Calculated properties

Q: What does HSE06 on r2SCAN geometries give for an H atom (neighbours Zn at 1.60 Å (which has 3 O), Zn at 1.76 Å (4 O); nearest O at 2.47 and 2.49 Å) at an O vacancy holding one H (charge -1; as H on metal; the missing O was bonded to 1 Ga and 2 Zn; nearest metals Zn at 1.3 Å, Zn at 2.0 Å, Ga at 2.7 Å, Ga at 3.2 Å and Ga at 3.4 Å) in amorphous gallium zinc oxide with an atomic Ga:Zn ratio of 1:2 (remark: such values missed their lab check, which had only other elements; a learned potential made the glass; metals trap two of the electrons, and in HSE06 such forms are almost never as stable as charge +1)?
A: The ²H QCC (C_Q) is 0.051 MHz and the electric-field-gradient (EFG) asymmetry η is 0.87.

Task: estimate the HSE06 on r2SCAN geometries result for an H atom (of a hydroxyl; nearest O at 0.969 and 2.55 Å; its O has Ga at 2.04 Å (which has 5 O), In at 2.23 Å (6 O), In at 2.32 Å (6 O)) at interstitial H (charge -1; as a hydroxyl; nearest metals Ga at 2.5 Å, In at 2.7 Å, In at 2.9 Å, In at 2.9 Å and In at 3.0 Å) in In-Ga-Zn oxide (amorphous, 3:2:1 metal atomic ratio) (remark: such values missed their lab check, which had only other elements; a learned potential made the glass; it may ionize in a larger cell; metals trap two of the electrons, and in HSE06 such forms are almost never as stable as charge +1; includes a lasting rearrangement of the glass).
Answer: ²H QCC (C_Q) 0.294 MHz and electric-field-gradient (EFG) asymmetry η 0.05

Task: estimate the HSE06 on r2SCAN geometries result for an H atom (of a hydroxyl; nearest O at 0.974 and 1.92 Å; its O has In at 2.13 Å (which has 6 O), Ga at 2.20 Å (5 O), In at 2.25 Å (6 O)) at interstitial H (charge +1; as a hydroxyl; nearest metals Ga at 2.2 Å, In at 2.6 Å, In at 2.6 Å, In at 2.7 Å and In at 2.7 Å) in amorphous indium gallium oxide with an atomic In:Ga ratio of 3:1 (remark: such values missed their lab check, which had only other elements; a learned potential made the glass).
Answer: ²H QCC (C_Q) 0.267 MHz and electric-field-gradient (EFG) asymmetry η 0.03

Q: What does HSE06 on r2SCAN geometries give for an H atom (neighbours Ga at 1.69 Å (which has 3 O), Zn at 1.88 Å (3 O), Zn at 1.89 Å (3 O); nearest O at 2.55 and 2.71 Å) at an O vacancy with one H 3.4 Å away (charge -1; as H on metal; the missing O was bonded to 1 Ga and 3 Zn; the metals nearest to the vacant site are Zn at 1.5 Å, Ga at 1.6 Å, Zn at 2.8 Å, Zn at 3.3 Å and Zn at 3.4 Å) in In-Ga-Zn oxide (amorphous, 1:1:2 metal atomic ratio) (remark: such values missed their lab check, which had only other elements; a learned potential made the glass; metals trap two of the electrons, and in HSE06 such forms are almost never as stable as charge +1; the sign means little, as η is near 1)?
A: The ²H QCC (C_Q) is 0.047 MHz and the electric-field-gradient (EFG) asymmetry η is 0.96.

Task: estimate the HSE06 on r2SCAN geometries result for an H atom (of a hydroxyl; nearest O at 0.972 and 1.89 Å; its O has Ga at 1.97 Å (which has 4 O), Ga at 2.22 Å (5 O), Zn at 2.22 Å (5 O)) at interstitial H (charge -1; as a hydroxyl; nearest metals Ga at 2.2 Å, Zn at 2.5 Å, Ga at 2.5 Å, Ga at 2.7 Å and Ga at 3.1 Å) in amorphous gallium zinc oxide with an atomic Ga:Zn ratio of 5:1 (remark: such values missed their lab check, which had only other elements; a learned potential made the glass; metals trap two of the electrons; includes a lasting rearrangement of the glass).
Answer: ²H QCC (C_Q) 0.271 MHz and electric-field-gradient (EFG) asymmetry η 0.06

Q: What does LAK on r2SCAN geometries give for an H atom (neighbours Zn at 1.81 Å (which has 4 O), Ga at 1.85 Å (5 O), Zn at 2.22 Å (4 O); nearest O at 2.44 and 2.53 Å) at interstitial H (charge -1; as H on metal; nearest metals Zn at 1.8 Å, Ga at 1.8 Å, Zn at 2.2 Å, Zn at 2.5 Å and Zn at 2.7 Å) in In-Ga-Zn oxide (amorphous, 1:1:4 metal atomic ratio) (remark: such values missed their lab check, which had only other elements; a learned potential made the glass; usually not the lowest form at this charge; the sign means little, as η is near 1)?
A: The ²H QCC (C_Q) is -0.032 MHz and the electric-field-gradient (EFG) asymmetry η is 0.89.

Q: What does DFT-r2SCAN give for an H atom (neighbours Zn at 1.70 Å (which has 4 O), Zn at 1.83 Å (4 O); nearest O at 2.54 and 2.61 Å) at interstitial H (charge -1; as H on metal; nearest metals Zn at 1.7 Å, Zn at 1.8 Å, In at 3.0 Å, Ga at 3.0 Å and In at 3.2 Å) in In-Ga-Zn oxide (amorphous, 2:1:2 metal atomic ratio) (remark: such values missed their lab check, which had only other elements; a learned potential made the glass; usually not the lowest form at this charge)?
A: The ²H QCC (C_Q) is 0.057 MHz and the electric-field-gradient (EFG) asymmetry η is 0.07.

Task: estimate the LAK on r2SCAN geometries result for an H atom (neighbours In at 1.93 Å (which has 5 O), In at 1.94 Å (4 O); nearest O at 2.42 and 2.58 Å) at interstitial H (charge -1; as H on metal; nearest metals In at 1.9 Å, In at 1.9 Å, Ga at 2.3 Å, In at 3.2 Å and Ga at 3.3 Å) in amorphous In-Ga oxide (In:Ga = 2:1) (remark: such values missed their lab check, which had only other elements; a learned potential made the glass; usually not the lowest form at this charge).
Answer: ²H QCC (C_Q) 0.058 MHz and electric-field-gradient (EFG) asymmetry η 0.29